DFT results

crystal	space group	system	method	remark	result	measured
BPSe4	I-4, tetragonal	(100) slab, thickness t = 11.2 Å	TM	-	electron affinity 3.99 eV	-
δ-Al3Ni2	-	(11-20) slab, thickness t = 4.0 Å	DFT-LDA	-	density of states within about 0.2 eV of the Fermi energy 0.707 states/eV per atom	-
Cu4Al3GaSe2Te6	P1, triclinic	-	GGA-PBEsol	-	E_f -0.31 eV per atom	-
In2GaN3	P-3m1	(10-10) surface, 11.1 Å film	GGA-PBEsol	-	surface formation energy 1.94 J/m^2	-
ZrWO4	I41/amd, tetragonal	(110) slab, thickness t = 7.0 Å	r2SCAN+rVV10	-	surface formation energy 1.46 J/m^2	-
Ti2MoFe	P4/mmm, tetragonal	-	GGA-PBEsol	-	θ_D from elastic constants 421.5 K	-
ZrTiO4	Pmma	-	HSE06 hybrid DFT	-	a 6.697 angstrom; cell length b 3.113 angstrom; c lattice constant 13.32 angstrom; density ρ 4.858 g/cm³; average distance from each atom to its closest neighbor 2.004 angstrom; mean separation ⟨d⟩ between titanium and its 6 closest neighbors 2.002 angstrom	ZrTiO4 (orthorhombic, Pbcn): density = 5.15 g/cm³ (theoretical density from unit cell)
ordered Hf0.5Zr0.5Ta2	F-43m, cubic	neutral point defect Hf(Zr), supercell size: 24 atoms	r2SCAN meta-GGA	-	mean radial displacement of the defect's first coordination shell (positive outward) -0.022 angstrom; maximum atomic displacement in the host lattice 0.029 angstrom	-
Cu3Au-type Pt3In	-	(111) slab, thickness t = 11.5 Å	GGA-PBEsol	-	density of states within about 0.2 eV of the Fermi energy 0.873 states/eV per atom	-
RbBrCl2	R-3m, rhombohedral	point defect Te(Br), on 1 of 12 sublattice sites	HSE06 hybrid DFT	-	calculated highest occupied to lowest unoccupied eigenvalue gap 1.194 eV; total spin magnetic moment of the cell 1 μ_B; highest spin magnetic moment among all atomic sites 0.588 μ_B	-
HfVCo4	F-43m	-	GGA-PBEsol	-	a 6.613 angstrom	-
ordered W0.75Mo0.25	P4/nmm, tetragonal	(100) slab, thickness t = 7.9 Å	GGA-PBEsol	-	surface formation energy 4.22 J/m^2	-
HfPdAgIn	F-43m, cubic	(110) slab, thickness t = 7.0 Å	r2SCAN+rVV10	doubtful	density of states within about 0.2 eV of the Fermi energy 0.714 states/eV per atom	-
SrCaY4S8	R3m, rhombohedral	neutral point defect S(i), supercell size: 28 atoms	HSE06 hybrid DFT	-	calculated largest energy gap near the Fermi level 3.111 eV; calculated highest occupied to lowest unoccupied eigenvalue gap 3.111 eV	-
Nb3Si2	P4/mbm, tetragonal	point defect Ga(Nb) (4-fold site), on 1 of 18 sublattice sites	r2SCAN meta-GGA	-	energy of substitution 1.17 eV	-
ordered CSi0.5Ge2.5	Pm, monoclinic	-	r2SCAN+rVV10	-	density of states within about 0.4 eV of the Fermi energy 0.049 states/eV per atom	-
ordered Sr0.75Ca0.25O	Pm-3m, cubic	point defect As(O) (next to 2 Ca and 4 Sr), on 1 of 16 sublattice sites	optB86b-vdW	-	total spin magnetic moment of the cell 0.997 μ_B; highest spin magnetic moment among all atomic sites 0.326 μ_B	-
Zr2Ti4NbN7	R-3m, rhombohedral	point defect O(N) (site 2 of 4), 14.3% O-doped	vdW-DF-cx	-	density of states within about 0.4 eV of the Fermi energy 0.443 states/eV per atom	-
Mg2Zn3SSe4	R3m, rhombohedral	(11-20) slab, thickness t = 8.0 Å	r2SCAN+SOC	doubtful: it includes the strain energy of another functional's geometry	surface formation energy 0.44 J/m^2	-
AgCu2	I4/mmm	neutral Cu vacancy, 27-atom cell	r2SCAN meta-GGA	-	mean radial displacement of the defect's first coordination shell (positive outward) -0.027 angstrom; maximum atomic displacement in the host lattice 0.120 angstrom	-
Ni2TeSe3	R-3m	-	rVV10	-	mean atomic volume 21.2 Å3/atom	-
LaNiO6I	P312, trigonal	(11-20) slab, thickness t = 5.2 Å	GGA-PBEsol	-	calculated bandgap 0.15 eV	-
MgAu8Al2	P-1	neutral Al-on-Au antisite (13-fold site), 33-atom cell, from the pure elements	SevenNet-l3i5 (machine-learned potential)	-	formation energy -0.45 eV	-
δ′-NbN	P63/mmc, hexagonal	point defect Pt(Nb), on 1 of 18 sublattice sites	GGA-PBEsol	-	density of states within about 0.4 eV of the Fermi energy 0.258 states/eV per atom	-
Sr2As	I4/mmm, tetragonal	point defect Bi(As), on 1 of 10 sublattice sites	r2SCAN+D3(BJ)-ATM	doubtful: it includes the strain energy of another functional's geometry	energy of substitution 0.53 eV	-
HgZn2SSe2	Cm, monoclinic	-	GGA-PBEsol	-	isotropic aggregate V_S 1.971 km s⁻¹; θ_D from elastic constants 231.0 K	-
Ca2Ag5Zn2	P4/mmm, tetragonal	neutral point defect V(Ag) (next to 2 Zn), 36-site supercell, all Δμ = 0 relative to the elemental phases	GGA-PBEsol	-	formation energy 0.67 eV	-
CuB2C8N8	C2/m, monoclinic	two-dimensional structure, thickness 1 layer	HSE06+D3	-	calculated bandgap 4.64 eV	-
HfZr12Al3	P4/mmm, tetragonal	neutral point defect V(Zr) (site 2 of 5), supercell size: 32 atoms	WC	-	density of states within about 0.4 eV of the Fermi energy 1.106 states/eV per atom	-
NaBC	P63/mmc, hexagonal	(11-20) slab, thickness t = 4.2 Å	GGA-PBEsol	-	electron affinity 2.69 eV	-
Ti6HfCN6	R3m, rhombohedral	-	GGA-PBEsol	-	density of states within about 0.4 eV of the Fermi energy 0.376 states/eV per atom; isotropic shear modulus μ (Hill approximation) 198.4 GPa; Young's modulus E in the Hill approximation 484.3 GPa; elastic constant C11 543.0 GPa; elastic constant C12 147.1 GPa; elastic constant C13 176.2 GPa	-
Hf2Zr2N3	C2/m, monoclinic	-	HSE06 hybrid DFT	doubtful: it includes the strain energy of another functional's geometry	E_f -1.60 eV per atom	-